DFT results

formula	case	method	remark	result
thermal ALD of RuSi on Ru/Si-terminated CsCl-type RuSi(110) from Ru(Me-amd)2(CO)2, then SiCl4, then H2	doses: 10 Pa for 2 s then 100 Pa for 10 s then 100 Pa for 10 s, with 5 s purges, Me-amd: N,N'-dimethylacetamidinate	a mean-field microkinetic model on rev-vdW-DF2 (worse than guessing on published processes)	this model missed its lab check; growth from the precursor alone may be false; the model has no sink for the precursor's carbon, so any that stays limits growth; no sign that the precursor is stable; saturation is unsure, as dense layers rebuild the surface; rests on which adsorbates are assumed to crowd each other; the precursor may go on decomposing, so the real window may end far lower; the film may be impure	upper temperature limit of the ALD window (scanned from 50 to 400 °C) 400 °C
interstitial H near the interfaces of the HfO2/SiO2 stack on Si(110)	1.7 Å into the amorphous HfO2 from interface 3, the second interface of SiO2 with HfO2, bonded to 1 O at charge +1, bonded to 2 Hf at charge -1	DFT-HSE06	one site in one model	total spin magnetization in charge state -1 0.00 μ_B; distance from the H atom to its nearest bonded neighbor, Hf, in the -1 charge state 1.92 Å; net atomic charge on the H atom from IAO population analysis, charge state -1 -0.25 e